When HfTiNbN3 in I4mm (at 1.5 GPa) is calculated with DFT (r2SCAN), the DOS within ~0.2 eV of EF is 0.315 states/eV per atom. We ran HISS on GdGaO3 (gadolinium orthogallate) in C2/m (remark: doubtful: the cell and its end members may not have kept one structure) and found that its ΔE_mix vs. C2/m Ga2O3 and C2/m Gd2O3 is 157.7 meV/atom. We ran DFT (PBEsol) on Au2SiS3 in Cc and found that its bulk modulus K is 20 GPa. When ordered In0.5Ga0.5As0.25P0.5Sb0.25 in P2 (under biaxial strain of -1% in the (100) plane) is calculated with MACE-MPA-0 (machine-learned potential), the lowest zone-center optical phonon frequency (negative if imaginary) is 54.21 1/cm. In experiments on unstrained BaMoO4 (scheelite, I41/a), the optical gap is 4.47 eV (powder, ball-milled 30 min at 850 rpm, crystallite size 27 nm, UV-Vis absorption). We ran AM05 on scheelite-type BaMoO4 in I41/a (+1.5% biaxial strain in the (001) plane, other dimensions held) and found that its computed electronic band gap is 4.09 eV. When La2OTe2 in Ibam is calculated with hybrid DFT (HSE06), the theoretical density is 6.474 g/cm3, the mean nearest-neighbor separation is 2.759 Å, the cell parameter a is 6.894 Å, the unit-cell parameter b is 12.96 Å, the lattice parameter c is 6.304 Å and the avg. NN distance at the Te site (7 neighbors) is 3.354 Å. We ran DFT (PBEsol) on YSc2AlN4 in R-3m and found that its elastic constant C44 is 135.3 GPa, its ν_VRH is 0.233, its aggregate compressional wave velocity VP is 8.885 km/s, its polycrystalline transverse sound velocity is 5.246 km/s and its elastic Debye temperature θD is 773.1 K. When TiMoC in P31m is calculated with PET-OMat-S (machine-learned potential), the lowest zone-center optical phonon frequency (negative if imaginary) is 140.3 1/cm.